First-principles data

When vacancy-ordered double perovskite Rb2TeCl6 is calculated with AM05, the directional harmonic mean hole mass ⟨1/m_h*⟩⁻¹ is 2.261 m_0. We ran mBJ on InAl2PAs2 (#44) and found that its directional harmonic mean hole mass ⟨1/m_h*⟩⁻¹ is 0.295 m_0. We ran PBEsol on MgZn3Se2Te2 (P3m1) (+1.6% biaxial strain in the (0001) plane) and found that its directional harmonic mean hole mass ⟨1/m_h*⟩⁻¹ is 0.308 m_0, its strain energy E_s is 3.823 meV per atom and its direction-averaged in-plane stress σ_ip (positive for tension) is 1.512 GPa. We ran AM05 on ordered BaHf0.5Zr0.5O3 (#123) (remark: doubtful) and found that its directional harmonic mean hole mass ⟨1/m_h*⟩⁻¹ is 1.228 m_0. We ran PBEsol on LiAuBr2 (R-3m) and found that its directional harmonic mean hole mass ⟨1/m_h*⟩⁻¹ is 0.699 m_0. We ran LDA on vacancy-ordered double perovskite Cs2TeCl6 (Fm-3m) (-1.5% uniaxial strain along [110], other dimensions held) (remark: doubtful) and found that its directional harmonic mean hole mass ⟨1/m_h*⟩⁻¹ is 1.517 m_0. When a 2D form of ordered HfS0.5Se1.5 is calculated with PBEsol, the directional harmonic mean hole mass ⟨1/m_h*⟩⁻¹ is 0.174 m_0. When NbVMoO8 (#8) (+2% [001] uniaxial strain) is calculated with PBEsol, the directional harmonic mean hole mass ⟨1/m_h*⟩⁻¹ is 2.147 m_0, the strain energy E_s is 1.372 meV per atom and the uniaxial stress (tension positive) is 2.008 GPa. We ran r2SCAN on ordered Hg0.5Zn0.5S (#186) (under 1.5 GPa pressure) and found that its directional harmonic mean hole mass ⟨1/m_h*⟩⁻¹ is 0.295 m_0. We ran r2SCAN on a sheet of InGaSe2 (remark: doubtful) and found that its directional harmonic mean hole mass ⟨1/m_h*⟩⁻¹ is 3.041 m_0. When ordered Ga0.5Al0.5N (#156) is calculated with PBE, the directional harmonic mean hole mass ⟨1/m_h*⟩⁻¹ is 0.659 m_0. When HfSi3O8 (#5) is calculated with PBEsol (remark: doubtful), the directional harmonic mean hole mass ⟨1/m_h*⟩⁻¹ is 3.400 m_0. We ran PBEsol on PbZnS2 (#156) and found that its directional harmonic mean hole mass ⟨1/m_h*⟩⁻¹ is 0.556 m_0. We ran rev-vdW-DF2 on Sc2Ge2Te5 (#164) (-1.2% [0001] uniaxial strain) and found that its directional harmonic mean hole mass ⟨1/m_h*⟩⁻¹ is 0.659 m_0, its strain energy E_s is 0.652 meV per atom and its uniaxial stress (tension positive) is -0.593 GPa. We ran LDA+SOC on ordered AlP0.75As0.25 (#115) (+0.75% equibiaxial strain in (001)) and found that its directional harmonic mean hole mass ⟨1/m_h*⟩⁻¹ is 0.301 m_0. When Ba2ZrPbO6 (P4/mmm) (+2% uniaxial strain along [001], other dimensions held) is calculated with PBEsol (remark: doubtful), the directional harmonic mean hole mass ⟨1/m_h*⟩⁻¹ is 1.526 m_0 and the strain energy E_s is 4.778 meV per atom. When W3MoO12 (I4mm) is calculated with LDA (remark: doubtful), the directional harmonic mean hole mass ⟨1/m_h*⟩⁻¹ is 1.638 m_0. We ran PBEsol on GeSi2N4 (Pm) (-0.8% uniaxial strain along [001]) and found that its directional harmonic mean hole mass ⟨1/m_h*⟩⁻¹ is 1.114 m_0, its strain energy E_s is 0.607 meV per atom and its uniaxial stress (tension positive) is -2.073 GPa. We ran PBEsol on beta-Zn2V2O7 (-2.4% [100] uniaxial strain) (remark: doubtful) and found that its directional harmonic mean hole mass ⟨1/m_h*⟩⁻¹ is 2.735 m_0. We ran WC on SrPbZrSnO6 (I-4) (remark: doubtful) and found that its directional harmonic mean hole mass ⟨1/m_h*⟩⁻¹ is 1.924 m_0. We ran PBEsol on Mg2Cd4Se3Te3 (#156) (uniaxial strain ∥ [11-20]: -2.4%, transverse dimensions constant) and found that its directional harmonic mean hole mass ⟨1/m_h*⟩⁻¹ is 0.228 m_0, its strain energy E_s is 3.932 meV per atom and its uniaxial stress (tension positive) is -1.601 GPa. We ran LAK on Al3BN4 (#6) and found that its directional harmonic mean hole mass ⟨1/m_h*⟩⁻¹ is 0.843 m_0. As measured, unstrained TiO2 (anatase, I41/amd) has a hole mass of 0.8 m_e (298 K). We ran GLLB-SC on TiO2 (P6222) (-2% biaxial strain in the (10-10) plane) (remark: doubtful) and found that its directional harmonic mean hole mass ⟨1/m_h*⟩⁻¹ is 2.359 m_0. When Pb2SbNbO6 (Amm2) is calculated with RPBE, the directional harmonic mean hole mass ⟨1/m_h*⟩⁻¹ is 0.478 m_0.